Computed values

## MoSi2 (I4/mmm), palladium at an interstitial site (Pd_{i})
r²SCAN results
q_Bader(Pd): -2.40 e
local magnetic moment on Pd: 0 μB
defect relaxation volume: 25.5 Å^3
nearest Pd–Si separation: 2.17 Å
nearest Pd–Mo separation: 2.66 Å

## added Pd atom in a-TaC, relaxed from the largest voids, mean over sites
r²SCAN results
remark: a learned potential made the glass
Pd Bader charge at the local minimum: -0.39 e
atomic volume of Pd at its relaxed site from Bader analysis: 16.5 Å^3
Pd magmom, relaxed site: 0 μB
nearest-neighbor distance of Pd in the relaxed structure: 2.18 Å

## pristine Pd(111), surface Pd atom (bonded to 9 Pd, and to C and W of the adsorbate; level with the adsorbate-free surface's top heavy atom) beside reacted W(CO)6 (split into C5O5W (on Pd) and CO (on Pd)), coverage 0.95 per nm²
r2SCAN on r2SCAN+rVV10 geometries results
remark: other products may be lower
ground-state Bader charge of Pd: -0.08 e
Bader atomic charge q(Pd) in the core-hole final state, hole charge counted: 0.11 e

## Pd on Ti's site in amorphous TiSi, mean over sites
r²SCAN results
remark: a learned potential made the glass
net atomic charge of Pd from Bader analysis: -0.82 e
volume enclosed by the zero-flux surfaces around Pd: 18.8 Å^3
Pd magnetic moment: 0 μB
separation of the palladium atom from its closest neighbor: 2.44 Å

## NbB2 (P6/mmm), palladium diffusion by exchange with a vacancy, on Nb's site, paired with a vacancy of Nb
r²SCAN results
QTAIM (Bader) net atomic charge of Pd at the saddle point: -0.23 e
μ(Pd) at the transition state: 0 μB
saddle-point relaxation volume: 4.1 Å^3
d_min(Pd-B) at the TS: 2.15 Å
d_min(Pd-Nb) at the TS: 2.66 Å

## Mo (Im-3m), brittle cleavage along a (100) sheet of Pd solutes occupying Mo lattice sites, 2.52 Pd per nm² or 1 per 4 primitive cells of the plane, neutral cell, cut between atomic planes 1.58 Å apart, with Pd in the crystal before cleaving
r²SCAN results
remark: r2SCAN probably overstates the clean faces' magnetism
q_Bader(Pd): -0.86 e
nearest Pd–Mo separation: 2.774 Å
elongation along the sheet normal: -0.01 Å

## Ni2Al3 (P-3m1), palladium diffusion by exchange with a vacancy, on Al's site, paired with a vacancy of Al
r²SCAN results
QTAIM (Bader) net atomic charge of Pd at the saddle point: -0.81 e
μ(Pd) at the transition state: 0 μB
saddle-point relaxation volume: -1.4 Å^3
d_min(Pd-Ni) at the TS: 2.45 Å
d_min(Pd-Al) at the TS: 2.56 Å